Relaxed structures from a DFT study of Al on In's site at the P core of the 30° Shockley partial in InP (F-43m)

They can include metastable forms and reference structures, such as a clean host or a free molecule. Learned potentials proposed many of the starting structures, and made any amorphous part.

The defect in the dipole's cell (AlIn287P288), relaxed in r2SCAN:
576
Lattice="22.3452 -20.4671 0.9988 21.172 20.4671 -0.9253 0 0 16.707" pbc="T T T"
P 13.006 9.783 -0.404
In 27.55 7.219 -0.256
P 27.515 9.777 -0.258
In 15.434 10.628 -0.274
In 29.909 10.647 -0.343
In 17.974 3.839 -0.15
P 17.896 6.389 -0.224
P 25.143 6.374 -0.196
In 20.315 7.229 -0.191
P 20.286 9.783 -0.206
In 22.7 10.63 -0.203
P 15.467 13.19 -0.249
P 22.702 13.186 -0.163
In 17.891 14.041 -0.172
In 25.108 14.037 -0.201
In 25.218 3.818 -0.135
P 17.967 16.599 -0.078
P 25.136 16.593 -0.118
In 20.39 17.469 -0.057
In 15.833 0.444 0.02
In 22.936 0.413 0.025
In 27.997 -2.981 0.235
In 13.534 -2.989 0.266
P 30.53 -7.233 0.393
P 32.976 -3.743 0.369
In 11.177 -6.556 0.475
In 32.95 -6.323 0.484
P 11.226 -4.037 0.467
P 8.739 -7.277 0.617
In 6.352 -3.003 0.731
In 35.417 -2.927 0.849
P 6.425 -0.439 0.842
In 4.084 0.467 0.981
P 42.967 -0.439 1.1
In 40.571 0.425 1.168
P 4.415 3.003 1.246
P 35.621 -0.395 1.28
In 6.866 3.833 1.305
P 6.926 6.389 1.422
In 35.927 3.886 1.519
P 10.005 -0.616 1.566
P 35.969 6.439 1.558
In 9.368 7.192 1.615
P 11.903 2.933 1.74
P 33.521 3.127 1.69
In 31.146 7.289 1.702
P 31.13 9.836 1.729
In 11.796 10.67 1.665
P 14.249 6.389 1.769
P 28.762 6.387 1.827
P 16.656 9.789 1.826
In 26.314 10.629 1.838
In 14.312 3.835 1.856
In 28.826 3.825 1.888
P 21.525 6.377 1.905
In 16.673 7.232 1.855
In 23.937 7.224 1.893
P 23.905 9.781 1.882
In 19.076 10.635 1.881
P 19.095 13.193 1.92
P 26.309 13.187 1.873
In 21.509 14.046 1.935
P 31.263 -0.455 1.978
P 19.183 2.977 1.959
P 26.426 2.968 1.958
In 21.597 3.821 1.971
P 21.571 16.604 2.028
In 23.983 17.47 1.997
P 24.171 -0.442 2.111
In 12.264 0.421 2.11
In 19.328 0.427 2.128
In 26.573 0.414 2.072
P 16.921 -0.423 2.174
P 19.532 -17.481 2.299
In 21.938 -16.619 2.251
P 22.006 -14.06 2.337
In 24.422 -13.21 2.343
In 21.994 -6.392 2.341
P 21.926 -3.836 2.265
In 17.093 -2.976 2.296
In 24.34 -2.993 2.271
In 33.508 0.659 2.332
In 17.199 -13.19 2.399
P 24.445 -10.651 2.374
P 17.2 -10.634 2.427
In 19.609 -9.792 2.377
In 26.866 -9.808 2.419
P 19.581 -7.236 2.359
P 26.856 -7.249 2.386
In 14.744 -6.382 2.438
P 14.691 -3.819 2.386
P 29.232 -3.841 2.357
In 9.967 -3.081 2.445
In 31.653 -2.952 2.394
In 29.279 -6.398 2.462
P 31.732 -10.696 2.561
In 12.373 -9.811 2.563
P 12.353 -7.258 2.602
P 34.164 -7.221 2.6
In 7.536 -6.428 2.713
In 36.599 -6.4 2.828
P 7.568 -3.874 2.769
In 7.846 0.437 2.775
P 36.66 -3.84 2.919
In 39.107 -3.008 3.017
P 2.992 -0.437 3.09
P 39.373 -0.459 3.237
In 0.599 0.435 3.157
In 36.981 0.374 3.35
P 8.145 2.932 3.378
P 37.1 2.96 3.571
P 10.588 6.311 3.736
In 34.773 7.272 3.663
In 10.6 3.728 3.763
In 32.379 3.986 3.805
P 32.344 6.516 3.794
In 13.004 7.216 3.84
P 13.008 9.789 3.775
In 29.925 10.661 3.829
In 27.556 7.236 3.916
P 27.524 9.794 3.917
In 15.433 10.639 3.904
P 15.457 13.202 3.93
P 15.53 2.975 3.98
P 30.035 2.967 3.964
In 17.956 3.821 4.033
In 25.217 3.821 4.038
P 17.89 6.377 3.955
P 25.151 6.379 3.979
In 20.31 7.224 3.988
P 20.288 9.782 3.971
In 22.703 10.634 3.974
P 22.718 13.194 4.012
In 17.882 14.043 4.01
In 25.127 14.053 3.976
In 30.121 0.386 4.106
P 22.814 2.97 4.066
P 17.947 16.601 4.112
P 25.197 16.616 4.057
In 20.367 17.466 4.124
P 27.729 -0.454 4.199
P 20.567 -0.435 4.205
In 15.659 0.43 4.239
In 22.966 0.418 4.188
P 23.136 -17.474 4.337
In 25.556 -16.613 4.341
In 20.713 -2.987 4.346
In 18.318 -16.626 4.397
P 25.632 -14.056 4.435
In 20.796 -13.208 4.431
P 23.206 -7.242 4.437
In 18.373 -6.39 4.448
P 18.309 -3.835 4.378
P 25.562 -3.847 4.38
In 27.983 -2.996 4.42
P 13.219 -0.425 4.357
P 18.388 -14.062 4.474
In 28.057 -13.21 4.503
P 20.811 -10.647 4.464
P 28.093 -10.648 4.518
In 15.997 -9.788 4.523
In 23.226 -9.8 4.459
P 15.966 -7.233 4.511
In 25.627 -6.403 4.464
P 32.991 -3.731 4.543
In 13.472 -2.975 4.469
P 13.6 -10.65 4.618
In 30.523 -9.802 4.63
P 30.535 -7.228 4.568
In 11.111 -6.347 4.662
In 32.954 -6.315 4.66
P 11.052 -3.751 4.668
P 8.732 -7.252 4.793
In 6.44 -2.993 4.9
In 35.458 -2.97 5.02
P 6.758 -0.434 4.979
In 4.307 0.428 5.129
In 33.595 0.653 5.132
P 42.89 -0.441 5.286
In 40.498 0.429 5.369
P 4.452 2.982 5.413
P 35.842 -0.471 5.483
In 6.889 3.816 5.465
P 6.937 6.378 5.587
In 35.953 3.896 5.677
P 35.977 6.446 5.739
In 9.367 7.205 5.794
In 11.797 10.675 5.843
P 11.845 2.889 5.943
P 33.566 3.105 5.862
In 31.138 7.298 5.9
P 31.126 9.842 5.91
In 14.277 3.799 6.043
In 28.813 3.829 6.03
P 14.232 6.363 5.951
P 28.756 6.39 5.999
In 16.659 7.219 6.029
P 16.65 9.779 5.999
In 26.311 10.621 6.015
P 19.19 2.976 6.133
P 26.416 2.968 6.132
In 21.602 3.821 6.147
P 21.527 6.376 6.08
In 23.939 7.22 6.067
P 23.903 9.776 6.059
In 19.072 10.628 6.056
P 19.096 13.186 6.092
P 26.299 13.176 6.057
In 21.51 14.045 6.106
P 31.47 -0.383 6.181
P 21.577 16.604 6.191
In 23.986 17.479 6.154
P 16.959 -0.433 6.289
P 24.139 -0.446 6.303
In 19.356 0.426 6.272
In 26.532 0.413 6.272
In 21.926 -16.616 6.43
P 21.918 -3.837 6.45
P 19.516 -17.479 6.475
P 22.002 -14.057 6.513
In 24.417 -13.2 6.52
P 24.447 -10.642 6.549
P 19.576 -7.232 6.543
In 21.989 -6.392 6.521
P 14.701 -3.848 6.532
P 29.26 -3.82 6.531
In 17.096 -2.985 6.456
In 24.333 -2.995 6.453
In 17.205 -13.182 6.574
P 17.198 -10.626 6.61
In 19.608 -9.789 6.557
In 26.871 -9.799 6.599
P 26.867 -7.238 6.563
In 14.753 -6.404 6.604
In 29.293 -6.383 6.638
In 31.682 -2.908 6.569
In 12.111 0.405 6.576
P 31.731 -10.688 6.74
In 12.372 -9.821 6.698
P 12.355 -7.27 6.689
P 34.162 -7.218 6.778
In 7.527 -6.449 6.902
In 9.928 -3.097 6.906
In 36.596 -6.401 7.019
P 7.529 -3.901 6.992
P 36.648 -3.844 7.127
In 39.087 -2.992 7.207
P 3.013 -0.426 7.182
In 7.689 0.447 7.223
In 0.615 0.436 7.274
P 39.315 -0.44 7.459
In 36.922 0.453 7.604
P 8.095 2.965 7.584
P 9.938 -0.627 7.745
P 37.101 3.009 7.761
In 34.76 7.283 7.839
P 10.578 6.319 7.917
In 10.563 3.741 7.962
In 32.365 3.903 7.953
P 32.352 6.458 7.96
In 12.998 7.217 8.017
P 13.007 9.789 7.952
In 29.907 10.642 8.011
P 29.998 3 8.128
P 17.894 6.388 8.13
In 27.548 7.216 8.098
P 20.284 9.782 8.148
P 27.512 9.773 8.096
In 15.435 10.631 8.081
P 15.468 13.193 8.106
In 30.176 0.451 8.21
P 15.554 2.976 8.152
P 22.808 2.966 8.247
In 17.966 3.837 8.203
In 25.216 3.816 8.22
P 25.141 6.372 8.159
In 20.314 7.227 8.164
In 22.698 10.628 8.151
P 22.699 13.185 8.191
In 17.892 14.043 8.182
In 25.105 14.035 8.154
P 25.131 16.59 8.237
P 27.782 -0.437 8.342
P 17.967 16.601 8.276
In 20.39 17.47 8.297
P 20.521 -0.431 8.401
In 15.852 0.442 8.4
In 22.93 0.412 8.38
P 23.143 -17.474 8.502
In 25.565 -16.615 8.501
In 20.695 -2.983 8.526
P 13.513 -0.473 8.529
In 18.331 -16.616 8.582
P 25.635 -14.058 8.601
In 20.8 -13.204 8.61
P 20.817 -10.645 8.639
In 23.231 -9.797 8.636
P 23.214 -7.24 8.612
In 18.358 -6.385 8.63
In 25.633 -6.395 8.638
P 18.286 -3.828 8.563
P 25.575 -3.839 8.552
In 27.996 -2.982 8.588
P 18.392 -14.055 8.652
In 28.064 -13.224 8.671
P 28.094 -10.659 8.694
In 15.981 -9.785 8.706
P 15.947 -7.225 8.704
P 30.531 -7.234 8.749
P 32.977 -3.743 8.723
In 13.545 -3.029 8.65
P 13.573 -10.626 8.796
In 30.522 -9.809 8.812
In 11.175 -6.569 8.832
In 32.95 -6.323 8.84
P 11.225 -4.053 8.835
P 8.736 -7.283 8.97
In 6.346 -3.006 9.087
In 35.417 -2.927 9.203
P 6.396 -0.443 9.216
In 4.062 0.469 9.344
P 42.967 -0.439 9.451
In 40.571 0.425 9.52
P 35.622 -0.395 9.633
P 4.412 3.003 9.602
In 6.865 3.83 9.665
P 6.925 6.386 9.78
In 35.927 3.886 9.872
P 35.968 6.439 9.91
P 9.976 -0.642 9.989
P 33.521 3.127 10.043
In 9.367 7.187 9.989
In 11.796 10.668 10.024
P 11.894 2.91 10.096
P 14.243 6.379 10.124
In 31.145 7.287 10.056
P 31.129 9.834 10.083
In 14.3 3.823 10.208
In 28.826 3.824 10.241
P 28.762 6.385 10.18
In 16.667 7.227 10.208
In 23.934 7.221 10.247
P 16.653 9.784 10.18
P 23.902 9.777 10.237
In 19.074 10.632 10.235
In 26.31 10.624 10.192
P 26.304 13.18 10.227
P 31.263 -0.455 10.331
P 19.178 2.974 10.313
P 26.426 2.968 10.311
In 21.593 3.819 10.325
P 21.522 6.374 10.259
P 19.092 13.19 10.274
In 21.507 14.044 10.289
In 26.574 0.413 10.424
P 21.568 16.602 10.382
In 23.978 17.468 10.352
P 24.172 -0.443 10.463
In 19.328 0.425 10.498
In 21.938 -16.619 10.604
P 21.926 -3.837 10.616
In 24.34 -2.994 10.624
P 16.92 -0.423 10.563
In 12.236 0.402 10.554
P 19.531 -17.481 10.651
P 22.006 -14.06 10.689
In 24.422 -13.211 10.696
P 24.445 -10.651 10.726
In 19.608 -9.792 10.729
P 19.581 -7.236 10.711
P 26.856 -7.249 10.739
In 21.993 -6.392 10.693
P 29.232 -3.841 10.71
In 17.093 -2.975 10.657
In 31.652 -2.952 10.747
In 33.509 0.659 10.685
In 17.199 -13.19 10.75
P 17.199 -10.634 10.779
In 26.866 -9.808 10.772
In 14.745 -6.387 10.808
In 29.279 -6.398 10.815
P 14.694 -3.825 10.779
In 9.96 -3.11 10.819
P 31.731 -10.7 10.924
In 12.375 -9.82 10.917
P 12.356 -7.269 10.956
P 34.164 -7.223 10.956
In 7.531 -6.438 11.067
P 7.557 -3.887 11.125
In 36.598 -6.401 11.183
In 7.823 0.424 11.151
P 36.66 -3.841 11.273
In 39.107 -3.008 11.371
P 2.979 -0.439 11.452
In 0.589 0.435 11.514
P 39.373 -0.459 11.59
In 36.982 0.374 11.703
P 8.142 2.92 11.738
P 37.099 2.959 11.925
In 34.773 7.268 12.017
In 10.608 3.677 12.146
P 10.591 6.272 12.104
P 32.344 6.515 12.148
P 13.005 9.775 12.131
In 32.379 3.986 12.159
In 12.999 7.2 12.198
In 29.924 10.657 12.184
P 15.517 2.965 12.335
P 30.035 2.966 12.317
P 17.883 6.369 12.309
P 25.151 6.378 12.332
In 20.304 7.219 12.343
In 27.555 7.235 12.27
P 20.285 9.778 12.324
P 27.523 9.792 12.271
In 15.429 10.632 12.259
In 22.699 10.631 12.329
P 15.455 13.196 12.284
In 25.125 14.05 12.331
P 22.814 2.969 12.419
In 17.947 3.812 12.387
In 25.217 3.821 12.391
P 22.715 13.191 12.366
In 17.88 14.04 12.365
P 25.192 16.612 12.411
In 22.973 0.418 12.542
In 30.122 0.386 12.459
P 17.945 16.598 12.466
In 20.365 17.464 12.479
P 27.73 -0.453 12.551
P 20.578 -0.438 12.562
In 15.621 0.422 12.622
P 23.133 -17.474 12.691
In 18.318 -16.627 12.749
In 25.553 -16.612 12.696
P 18.316 -3.84 12.733
P 25.562 -3.847 12.732
In 20.718 -2.99 12.7
P 18.388 -14.063 12.826
P 25.629 -14.055 12.789
In 20.796 -13.208 12.783
P 20.811 -10.648 12.816
In 23.226 -9.801 12.811
P 23.206 -7.243 12.789
In 18.376 -6.394 12.803
In 25.627 -6.403 12.816
In 27.983 -2.996 12.773
In 28.054 -13.21 12.858
P 28.092 -10.648 12.873
In 15.999 -9.795 12.879
P 15.972 -7.242 12.872
P 30.534 -7.228 12.923
P 32.99 -3.731 12.896
In 13.463 -2.955 12.851
P 13.144 -0.396 12.854
P 13.601 -10.654 12.973
In 30.521 -9.802 12.987
In 11.114 -6.365 13.017
In 32.954 -6.315 13.014
P 11.059 -3.777 13.023
P 8.731 -7.256 13.147
In 6.434 -3 13.256
P 6.741 -0.441 13.342
In 35.458 -2.97 13.374
In 4.298 0.428 13.488
In 33.595 0.653 13.484
P 42.886 -0.443 13.644
In 40.495 0.429 13.725
P 35.842 -0.472 13.837
P 4.448 2.982 13.767
In 6.886 3.814 13.819
P 6.935 6.376 13.941
In 35.953 3.895 14.031
P 35.977 6.445 14.094
In 9.368 7.195 14.148
P 33.566 3.104 14.216
In 11.795 10.67 14.196
P 11.853 2.727 14.33
P 14.219 6.326 14.307
In 31.139 7.297 14.254
P 31.127 9.842 14.265
In 14.254 3.754 14.406
In 28.814 3.83 14.384
P 21.527 6.376 14.433
P 28.756 6.39 14.353
In 16.646 7.2 14.383
In 23.94 7.222 14.42
P 16.644 9.765 14.352
P 23.905 9.779 14.413
In 19.066 10.62 14.41
In 26.314 10.626 14.368
P 19.093 13.18 14.445
P 26.307 13.182 14.41
P 31.47 -0.383 14.534
P 19.191 2.976 14.485
P 26.417 2.969 14.485
In 21.603 3.822 14.499
In 21.508 14.042 14.459
P 21.575 16.601 14.546
In 23.985 17.477 14.508
P 16.968 -0.438 14.638
In 19.361 0.426 14.622
In 26.536 0.414 14.626
P 24.145 -0.446 14.656
P 19.514 -17.479 14.829
In 21.923 -16.615 14.784
P 21.923 -3.839 14.804
In 17.102 -2.989 14.809
In 24.337 -2.996 14.806
P 22 -14.057 14.867
In 17.206 -13.187 14.928
In 24.414 -13.2 14.874
P 24.446 -10.642 14.903
In 19.61 -9.792 14.911
P 19.58 -7.236 14.897
P 26.866 -7.237 14.916
In 21.992 -6.394 14.875
P 14.71 -3.852 14.889
P 29.259 -3.818 14.884
In 31.682 -2.908 14.923
Al 12.114 0.395 14.931
P 17.201 -10.631 14.965
In 26.869 -9.798 14.952
P 12.359 -7.276 15.047
In 14.756 -6.408 14.959
In 29.291 -6.381 14.991
P 31.731 -10.696 15.093
In 12.374 -9.825 15.054
P 34.161 -7.222 15.131
In 9.943 -3.068 15.237
In 7.535 -6.437 15.256
P 7.546 -3.886 15.345
In 36.595 -6.403 15.372
P 36.647 -3.846 15.481
P 3.01 -0.428 15.539
In 39.086 -2.993 15.561
In 0.614 0.436 15.631
In 7.731 0.445 15.555
P 39.314 -0.441 15.815
P 8.099 2.965 15.935
P 10.038 -0.569 16.008
In 36.921 0.453 15.959
P 37.1 3.009 16.115
In 34.761 7.282 16.194
In 10.578 3.71 16.302
In 32.365 3.903 16.307
P 10.584 6.294 16.26
P 32.352 6.458 16.314
In 12.997 7.21 16.367
P 15.564 2.98 16.51
P 29.999 3 16.482
In 30.177 0.452 16.564
P 22.811 2.967 16.6
P 13.463 -0.42 16.725
P 20.53 -0.432 16.748
P 27.783 -0.436 16.698
P 23.141 -17.474 16.856
In 18.33 -16.617 16.936
In 25.563 -16.615 16.854
P 18.293 -3.831 16.915
P 25.576 -3.839 16.907
In 20.7 -2.984 16.878
P 18.392 -14.056 17.007
P 25.633 -14.058 16.955
In 20.8 -13.205 16.965
In 28.061 -13.223 17.023
P 28.092 -10.658 17.046
P 20.818 -10.646 16.994
In 23.231 -9.798 16.991
P 23.215 -7.24 16.967
In 18.362 -6.388 16.982
In 25.634 -6.395 16.992
In 15.983 -9.791 17.058
P 15.953 -7.233 17.053
P 13.574 -10.627 17.152
In 30.52 -9.807 17.16
